DFT results

With r2SCAN with HSE06 band edges, we obtain for a vacancy on the Mg sublattice in MgBe2S3 (space group No. 9) (remark: further charges may be stable) a no. of unpaired e⁻ (charge +2) of 0.00, a no. of unpaired e⁻ (charge 0) of 0.00, a no. of unpaired e⁻ (charge -1) of 1 and a no. of unpaired e⁻ (charge -2) of 0.00.

Calculations on a C-for-P substitution in Sr3(BO3)P (space group No. 194) with r2SCAN with HSE06 band edges yield a no. of unpaired e⁻ (charge +2) of 3, a no. of unpaired e⁻ (charge +1) of 2, a no. of unpaired e⁻ (charge 0) of 1 and a no. of unpaired e⁻ (charge -1) of 0.00.

Calculations on Ge on Y's site next to interstitial H in cubic Y2O3 (space group Ia-3) with DFT-HSE06 (remark: some electrons of Ge_Y–H_i(-4) may be the host's own; some electrons of Ge_Y(-3) may be the host's own) yield a binding energy of the complex (EF at the CBM, energy cost of separating the pair) of -0.70 eV.

Calculations on a Mn-for-Zn substitution in AgZnAsO4 (space group No. 82) with r2SCAN with HSE06 band edges yield a donor ionization energy (1+/0) of 1.81 eV.

Calculations on the (100) surface of half-Heusler TiIrSb (space group F-43m) (ending in half a plane of Ir over TiSb, from the bulk band edges) with DFT-r2SCAN yield an electron affinity χ of 3.49 eV.

Calculations on a neutral vacancy on the Ir sublattice in L12 TaIr3 (space group No. 221) (Ir-rich conditions) with DFT-r2SCAN yield an unrelaxed defect formation energy of 3.40 eV and a ΔM_tot of 0.0 μ_B.

Calculations on the C–Nb antisite pair in monoclinic Nb6C5 (charge: 0) with DFT-r2SCAN (remark: ends as another defect, in which an exchanged atom lies far from the site that it was given) yield a formation energy of a close antisite pair of 13.25 eV.

With DFT-r2SCAN, we obtain for the (101) surface of RhSi3P3 (space group P21) (ending in Si over 2 P) an ESS − EV (filled surface states) of 0.38 eV, a depth of empty surface states below the conduction band minimum of 0.57 eV and a mean in-plane tensile surface stress of 1.3 N/m.

With r2SCAN with HSE06 band edges, we obtain for a Cl-for-S substitution in arsenopyrite-type FeSbS (in the growth regime where the defect forms most readily) a defect formation energy with EF halfway between the VBM and CBM of 1.56 eV.

With DFT-r2SCAN, we obtain for a neutral vacancy on the Si sublattice in ZrNi2Si2 (space group No. 139) (Si-rich conditions) an unrelaxed defect formation energy of 3.27 eV and a ΔM_tot of 0.0 μ_B.

Calculations on a vacancy on the Sc sublattice in orthorhombic Sr2ScGaO5 with DFT-HSE06 yield a transition level (1−/3−) above Ev of 1.51 eV and a transition level (1−/3−) below Ec of 3.00 eV.

Calculations on a Dy-on-Tb antisite in Cs3Tb2DyS6 (space group No. 12) with DFT-HSE06 (remark: 4f levels left out) yield a transition level (2+/0) above Ev of 0.04 eV and a transition level (2+/0) below Ec of 2.95 eV.